Computed values

the aqueous reaction SiF(SiH3)3 + H2O → HF + Si(OH)(SiH3)3 (undissociated molecules at 1 mol/L in pure water, no explicit solvent) was studied in ωB97M-V/C-PCM//B3LYP-D4 (remark: checked against only a few measurements), where its ΔG of reaction (25 °C) equals 28.6 kJ mol⁻¹.
the aqueous reaction SiF2(OSiH3)2 + NH2OH → SiF2(ONH2)(OSiH3) + SiH3(OH) (undissociated molecules at 1 mol/L in pure water, no explicit solvent) was studied in ωB97M-V/SMD//B3LYP-D4 (remark: checked against only a few measurements), where its ΔG of reaction (25 °C) equals 22.0 kJ mol⁻¹ and its electronic reaction energy equals 22.8 kJ mol⁻¹.